Simulation summary

| formula | symmetry | system | theory | remark | theoretical E_g [eV] | experiment |
|---|---|---|---|---|---|---|
| Ni2GeSi | P2_1 | under biaxial strain of +1% in the (001) plane, other dimensions fixed | DFT (PBEsol) | - | 0.00 | - |
| rutile GeO2 | P42/mnm | +2.25% biaxial strain in the (110) plane | GW (G0W0@PBE) | - | 2.25 | unstrained GeO2 (rutile, P42/mnm): band gap 4.68 eV |
| antifluorite Li2Te | Fm-3m | -4.5% uniaxial strain along [001], other dimensions held | revPBE+D3 | - | 2.41 | - |
| Tl8WSSe6 | P3m1 | - | rVV10 | - | 0.00 | - |
| CdHgS2 | P3m1 | - | r2SCAN meta-GGA | - | 0.35 | - |
| MgCdSn2O6 | R3 | (0001) biaxial strain, ε = -2% | HSE06@PBE | - | 3.52 | - |
| LiZn4PBi2 | P4/mmm | at 4.5 GPa | DFT (PBE) | - | 0.00 | - |
| TaNbS2Te2 | P-6m2 | (0001) biaxial strain, ε = +1.5% | DFT-LDA | - | 0.00 | - |
| Sn2VSe3Te3 | P3m1 | - | DFT (PBE) | - | 0.00 | - |
| Pb2TiSnO6 | P4/mmm | - | PBE0 | - | 3.77 | - |
| NaYIr5Cu5 | Cmm2 | keeping the NaYIr5Au5 lattice | DFT (PBE) | - | 0.00 | - |
| Re3Mn3In2C2 | P4mm | - | DFT-LDA | not the ground state | 0.00 | - |